Calculated properties

We ran HSE06 hybrid DFT on a LaYRuCu(110) slab (F4̄3m) (9.8 Å thin film) (remark: doubtful: it includes the strain energy of another functional's geometry) and found that its specific surface energy is 1.0 J/m2.

We ran HSE06 hybrid DFT on the (110) surface of BeCN2 (I-42d) (13.6 Å film) and found that its specific surface energy is 0.2 J/m2.

We ran DFT-LDA on a UNi₂In(110) slab (Fm3̄m) (9.0 Å thin film) and found that its specific surface energy is 1.6 J/m2.

We ran DFT (PBEsol) on a LaPdHg(101̄0) slab (P6̄2m) (6.7 Å thin film) and found that its specific surface energy is 1.2 J/m2.

When a CdZn₃Se₂Te₂(112̄0) slab (R3m) (10.5 Å thin film) is calculated with r2SCAN meta-GGA, the specific surface energy is 0.3 J/m2.

When an InGaPSb(100) slab (Pmm2) (6.3 Å thin film) is calculated with r2SCAN+rVV10, the specific surface energy is 0.7 J/m2.

We ran PET-OMat-S (machine-learned potential) on a Ba₂N(112̄0) slab (R3̄m) (3.9 Å thin film) and found that its specific surface energy is 0.1 J/m2.

When a Rh₃Cu(100) slab (I4/mmm) (9.3 Å thin film) is calculated with PET-OMat-S (machine-learned potential), the specific surface energy is 2.1 J/m2.

When a TaMoN(101) slab (P4/nmm) (5.7 Å thin film) is calculated with r2SCAN meta-GGA, the specific surface energy is 3.5 J/m2.

When a SrGeN₂(110) slab (I4̄2d) (4.0 Å thin film) is calculated with DFT (PBEsol), the specific surface energy is 1.2 J/m2.

When the (110) surface of V5Mo (C2/m) (11.0 Å film) is calculated with optB86b-vdW (remark: doubtful: it includes the strain energy of another functional's geometry), the specific surface energy is 3.1 J/m2.

When a RhNi₂Al₃(101) slab (P4/mmm) (13.8 Å thin film) is calculated with DFT-LDA (remark: doubtful: it includes the strain energy of another functional's geometry), the specific surface energy is 2.5 J/m2.